Relaxed structures from a DFT study of the aqueous cleavage of the Ti-O bond of TiF3-OSi(OH)3 (a cluster model of a silicate of Ti) by water; 3 further explicit waters, hydrolysis

They can include metastable forms and fragments. Learned potentials proposed many of the starting structures.

The reactants' complex (3 F, 11 H, 8 O, 1 Si and 1 Ti atoms, singlet), relaxed in B3LYP-D4 in a continuum of water:
24
pbc="F F F"
O 1.846 -1.735 -0.09
Si 1.069 -1.046 -1.378
O 1.19 -1.97 -2.721
O 1.764 0.361 -1.821
O -0.451 -0.853 -0.866
Ti -2.148 -0.31 -0.413
F -2.784 -0.097 -2.102
F -3.58 0.583 0.367
F -2.86 -1.961 -0.151
O 1.163 2.007 0.301
O 1.168 -0.109 2.038
O -1.36 1.698 -0.507
O -1.454 -0.316 1.616
H 2.784 -1.963 -0.189
H 0.855 -2.879 -2.695
H 1.685 1.083 -1.155
H 1.521 2.875 0.544
H 1.28 1.418 1.083
H 1.528 -0.263 2.925
H 1.554 -0.799 1.45
H -0.432 1.878 -0.185
H -1.931 2.372 -0.106
H -0.48 -0.233 1.822
H -1.929 0.261 2.234

The products' complex (3 F, 11 H, 8 O, 1 Si and 1 Ti atoms, singlet), relaxed in B3LYP-D4 in a continuum of water:
24
pbc="F F F"
O -1.378 -1.426 -3.896
Si -0.726 -1.083 -2.443
O 0.609 -2.013 -2.354
O -1.815 -1.372 -1.265
O -0.324 0.516 -2.276
Ti 1.289 -0.509 1.357
F 1.732 -1.805 2.548
F 2.663 0.594 1.846
F -0.393 -1.254 1.03
O -1.496 2.186 1.799
O 0.209 0.476 3.028
O 0.529 1.193 0.248
O 2.047 -1.146 -0.18
H -2.227 -1.029 -4.142
H 1.205 -1.804 -1.595
H -1.465 -1.341 -0.349
H -1.568 3.12 2.053
H -2.403 1.894 1.615
H -0.487 1.123 2.749
H 0.783 0.951 3.65
H 0.24 0.993 -0.676
H -0.227 1.662 0.675
H 2.907 -0.829 -0.507
H 0.297 0.903 -2.913
